Simulation summary

Hf3ZrO8 (Amm2) by MACE-MPA-0 (machine-learned potential) -> formation energy -3.64 eV/atom
CaMgCl4 (C2/m) by PBE+D3 -> formation energy -2.20 eV/atom